Calculated properties

BaSrCu2Zn2 (P-3m1) | DFT-r2SCAN | directionally averaged bare plasma frequency: 4.606 eV | unscreened plasma energy in the basal plane: 5.253 eV | Drude plasma energy ħω_p along the c axis: 2.909 eV | orientation-averaged ρλ product: 17.51 10⁻¹⁶ Ω m² | in-plane ρλ product: 13.90 10⁻¹⁶ Ω m² | ρλ along the c-axis: 36.44 10⁻¹⁶ Ω m²
MgTa3C (#221) | DFT-PBEsol | directionally averaged bare plasma frequency: 3.532 eV | orientation-averaged ρλ product: 10.80 10⁻¹⁶ Ω m² | Poisson's ratio (Hill): 0.455 | longitudinal sound velocity vl (polycrystalline): 4.284 km/s | transverse elastic wave velocity in the polycrystal: 1.228 km/s | Debye temperature from elastic constants: 165.9 K
TaNb2W3 (#38) | DFT-r2SCAN (remark: doubtful) | directionally averaged bare plasma frequency: 6.913 eV
Ba2CuAl2 (R-3m) | DFT-PBEsol | directionally averaged bare plasma frequency: 3.304 eV | unscreened plasma energy in the basal plane: 3.724 eV | Drude plasma energy ħω_p along the c axis: 2.239 eV | orientation-averaged ρλ product: 18.68 10⁻¹⁶ Ω m² | in-plane ρλ product: 15.39 10⁻¹⁶ Ω m² | ρλ along the c-axis: 32.67 10⁻¹⁶ Ω m²
AuPd2Sn2Sb (#166) | DFT-PBEsol | directionally averaged bare plasma frequency: 5.400 eV | unscreened plasma energy in the basal plane: 4.908 eV | Drude plasma energy ħω_p along the c axis: 6.269 eV | orientation-averaged ρλ product: 13.84 10⁻¹⁶ Ω m² | in-plane ρλ product: 16.67 10⁻¹⁶ Ω m² | ρλ along the c-axis: 10.34 10⁻¹⁶ Ω m²
CaCdCu4 (#216) | DFT-PBEsol | directionally averaged bare plasma frequency: 5.482 eV | orientation-averaged ρλ product: 9.739 10⁻¹⁶ Ω m² | Poisson's ratio (Hill): 0.323 | longitudinal sound velocity vl (polycrystalline): 4.485 km/s | transverse elastic wave velocity in the polycrystal: 2.293 km/s | Debye temperature from elastic constants: 309.9 K
NbRhCu4 (#216) | DFT-r2SCAN | directionally averaged bare plasma frequency: 2.175 eV | orientation-averaged ρλ product: 41.41 10⁻¹⁶ Ω m²
Zn2Al (P-3m1) | DFT-PBEsol | directionally averaged bare plasma frequency: 9.187 eV | unscreened plasma energy in the basal plane: 9.764 eV | Drude plasma energy ħω_p along the c axis: 7.907 eV | in-plane ρλ product: 7.574 10⁻¹⁶ Ω m²
tungsten mononitride (#8) | DFT-PBEsol (remark: doubtful) | directionally averaged bare plasma frequency: 2.366 eV
AlYPd2 (#123) | DFT-r2SCAN | directionally averaged bare plasma frequency: 5.870 eV | unscreened plasma energy in the basal plane: 5.825 eV | Drude plasma energy ħω_p along the c axis: 5.959 eV | orientation-averaged ρλ product: 10.45 10⁻¹⁶ Ω m² | in-plane ρλ product: 10.73 10⁻¹⁶ Ω m² | ρλ along the c-axis: 9.917 10⁻¹⁶ Ω m²
Ni2AuIn (#123) | DFT-r2SCAN | directionally averaged bare plasma frequency: 3.556 eV | unscreened plasma energy in the basal plane: 3.174 eV | Drude plasma energy ħω_p along the c axis: 4.217 eV | orientation-averaged ρλ product: 22.51 10⁻¹⁶ Ω m² | in-plane ρλ product: 26.51 10⁻¹⁶ Ω m² | ρλ along the c-axis: 17.30 10⁻¹⁶ Ω m²
AgCdSn (#107) | DFT-PBEsol | directionally averaged bare plasma frequency: 8.582 eV | unscreened plasma energy in the basal plane: 9.008 eV | Drude plasma energy ħω_p along the c axis: 7.659 eV | orientation-averaged ρλ product: 8.641 10⁻¹⁶ Ω m² | in-plane ρλ product: 7.886 10⁻¹⁶ Ω m² | ρλ along the c-axis: 10.69 10⁻¹⁶ Ω m²